Calculated properties

* Mo₃TiS₈ (P6̄m2): DFT (LDA) formation enthalpy -1.25 eV atom⁻¹
* TaMoN2Cl2 (P-6m2): PBE+D3(BJ) formation enthalpy -0.28 eV atom⁻¹
* ScZn₂SbO₆ (Fm3̄m): DFT-PBE formation enthalpy -1.37 eV atom⁻¹
* SrAl₂B₂Se₇ (R32): DFT-PBEsol formation enthalpy -0.56 eV atom⁻¹
* HfTa3Si4 (Pm): DFT-PBE formation enthalpy -0.50 eV atom⁻¹
* GeHf2O6 (C2): DFT-PBEsol (remark: doubtful: it includes the strain energy of another functional's geometry) formation enthalpy -2.76 eV atom⁻¹
* In₅AlN₆ (Pmm2): optB88-vdW (remark: doubtful: it includes the strain energy of another functional's geometry) formation enthalpy -0.39 eV atom⁻¹
* Ba2BiPbO6 (C2/m): SevenNet-l3i5 (machine-learned potential) formation enthalpy -1.77 eV atom⁻¹
* Ti₃AlC₂ MAX phase: DFT (LDA) (remark: doubtful: it includes the strain energy of another functional's geometry) formation enthalpy -0.88 eV atom⁻¹
* Ni3V4O6F6 (C2): PBE+U formation enthalpy -2.15 eV atom⁻¹
* GePb₅C₂ (R3m): LAK (remark: doubtful: it includes the strain energy of another functional's geometry) formation enthalpy 0.83 eV atom⁻¹
* Na₆CTe (R3̄m): AM05 formation enthalpy 0.24 eV atom⁻¹
* HfZr₂WF₁₂ (R3̄m): DFT-PBEsol (remark: doubtful: it relaxed to a cell whose proportions differ from the given one's by over 8%) formation enthalpy -3.02 eV atom⁻¹
* AgLi₃ (P6₃/mmc): MACE-MPA-0 (machine-learned potential) formation enthalpy -0.16 eV atom⁻¹
* cubic ZrO2 (Fm-3m): MACE-MPA-0 (machine-learned potential) formation enthalpy -3.45 eV atom⁻¹; vs observed: ZrO2 (monoclinic, P21/c): formation enthalpy -3.737 eV/atom (298 K)
* Ca2LaSiP (P4mm): LAK formation enthalpy -0.49 eV atom⁻¹